Calculated properties

[PET-OMAD-S (machine-learned potential)] Ge4S7Se (space group R3m): C44 = 32.14 GPa, VRH Poisson's ratio = 0.230, longitudinal wave velocity of the polycrystalline aggregate = 4.932 km s⁻¹, transverse elastic wave velocity in the polycrystal = 2.920 km s⁻¹, Debye temperature from elastic constants = 360.0 K
[r2SCAN] Mo2Ru2CAs3 (space group P3m1): formation energy from the elements = 0.12 eV atom⁻¹
[PBEsol] CdZnTe2 (space group P3m1), at 1.5 GPa: minimum optical phonon frequency ω_min at the Γ point (imaginary modes negative) = 29.24 cm^-1
[r2SCAN] SrRu2As2 (space group I4/mmm): average DOS within approximately ±0.2 eV of the Fermi level = 0.330 states/eV per atom
[rev-vdW-DF2] PZT 50/50 (Pb2ZrTiO6) (space group P4mm), biaxial ε∥ = -1%, (100) plane: mean atomic volume = 13.7 Å³/atom
[PET-MAD-S 1.6 (machine-learned potential)] LaHgAl3 (space group I4mm): minimum optical phonon frequency ω_min at the Γ point (imaginary modes negative) = 61.09 cm^-1
[r2SCAN] LaCrTeO6 (space group P-31c), uniaxial strain ε = +0.75% along [11-20]: mean atomic volume = 13.4 Å³/atom
[GW (G₀W₀@PBE)] WO3 (space group Pm-3m), -1% uniaxial strain along [110]: calculated band gap = 1.05 eV; vs lab value: unstrained WO3 (monoclinic, P21/c): band gap 2.79 eV (powder, sheet-like crystals with predominant {002} facets)